| Crystal | Space group | Method | Result |
|---|---|---|---|
| RbEuIrH6 | F-43m, cubic | hybrid DFT (HSE06) | calculated least direct gap 2.73 eV; calculated band gap with spin-orbit coupling 2.45 eV |
| CrFe3 | Cmmm, orthorhombic | DFT (r2SCAN) | energy of formation 0.12 eV/atom |